{"compound": "amorphous gallium zinc oxide with an atomic Ga:Zn ratio of 5:1", "system": "O atom (bonded to 3 Ga; 2.63 Å from the defect) at interstitial H (charge -1; as H on metal; nearest metals Ga at 1.5 Å, Ga at 1.8 Å, Ga at 3.0 Å, Ga at 3.1 Å and Ga at 3.2 Å)", "method": "LAK on r2SCAN geometries", "remark": "such values missed their lab check; a learned potential made the glass; usually not the lowest form at this charge", "quadrupole coupling C_Q of ¹⁷O [MHz]": 4.56}
{"compound": "amorphous 4:1:1 indium-gallium-zinc oxide", "system": "O atom (bonded to 2 In and 1 Ga at 1.84 to 2.32 Å), no defects, quench #4", "method": "HSE06 on r2SCAN geometries", "remark": "such values missed their lab check; a learned potential made the glass; the sign means little, as η is near 1", "quadrupole coupling C_Q of ¹⁷O [MHz]": 3.46}
{"compound": "amorphous 1:2:1 indium-gallium-zinc oxide", "system": "O atom (bonded to 1 In and 3 Ga; to 1 In and 2 Ga without the defect; 3.99 Å from the defect) at an O vacancy (charge +2; the missing O was bonded to 3 Ga; nearest metals Ga at 2.5 Å, Ga at 2.7 Å, Ga at 3.3 Å, Zn at 3.3 Å and Zn at 3.4 Å)", "method": "DFT-r2SCAN", "remark": "such values missed their lab check; a learned potential made the glass; includes a lasting rearrangement of the glass", "quadrupole coupling C_Q of ¹⁷O [MHz]": -3.38, "field-gradient asymmetry η": 0.38}
{"compound": "amorphous In-Zn oxide (In:Zn = 1:1)", "system": "O atom (bonded to 1 In and 3 Zn at 1.92 to 2.16 Å), defect-free, quenched sample 1", "method": "r2SCAN with semicore states", "remark": "such values missed their lab check; a learned potential made the glass", "quadrupole coupling C_Q of ¹⁷O [MHz]": 2.36}
{"compound": "InGaZnO₄ in a low-density amorphous state at 5.53 g/cm³", "system": "O atom (bonded to 2 In and 2 Zn; 3.40 Å from the defect) at an O vacancy holding two H (charge +2; as one H on metal and a hydroxyl; the missing O was bonded to 3 In and 1 Ga; nearest metals Ga at 1.9 Å, In at 2.3 Å, In at 2.4 Å, In at 2.6 Å and In at 3.5 Å)", "method": "LAK on r2SCAN geometries", "remark": "such values missed their lab check; a learned potential made the glass; includes a lasting rearrangement of the glass", "quadrupole coupling C_Q of ¹⁷O [MHz]": 2.94}
{"compound": "amorphous indium gallium oxide with an atomic In:Ga ratio of 3:1", "system": "O atom (neighbours In at 2.13 Å (which has 6 O), In at 2.17 Å (6 O), In at 2.26 Å (6 O), In at 2.39 Å (5 O); 3.6 Å from the defect) at interstitial H (charge -1; as H on metal; nearest metals In at 1.9 Å, In at 2.0 Å, Ga at 3.0 Å, In at 3.1 Å and In at 3.4 Å)", "method": "DFT-r2SCAN", "remark": "such values missed their lab check; a learned potential made the glass; usually not the lowest form at this charge; includes a lasting rearrangement of the glass; the sign means little, as η is near 1", "quadrupole coupling C_Q of ¹⁷O [MHz]": -2.26, "field-gradient asymmetry η": 0.98}
{"compound": "amorphous indium gallium oxide with an atomic In:Ga ratio of 1:1", "system": "O atom (bonded to 2 In and 2 Ga; 3.29 Å from the defect) at interstitial H (charge +1; as a hydroxyl; nearest metals Ga at 2.5 Å, Ga at 2.7 Å, In at 2.7 Å, In at 2.7 Å and Ga at 2.8 Å)", "method": "DFT-r2SCAN", "remark": "such values missed their lab check; a learned potential made the glass; the sign means little, as η is near 1", "quadrupole coupling C_Q of ¹⁷O [MHz]": -2.27, "field-gradient asymmetry η": 0.95}
{"compound": "a-Ga₂O₃", "system": "O atom (bonded to 3 Ga; 2.90 Å from the defect) at an O vacancy holding one H (charge +1; as H on metal; the missing O was bonded to 3 Ga; nearest metals Ga at 1.7 Å, Ga at 1.9 Å, Ga at 2.1 Å, Ga at 3.3 Å and Ga at 3.4 Å)", "method": "HSE06 on r2SCAN geometries", "remark": "such values missed their lab check; a learned potential made the glass", "quadrupole coupling C_Q of ¹⁷O [MHz]": 6.06}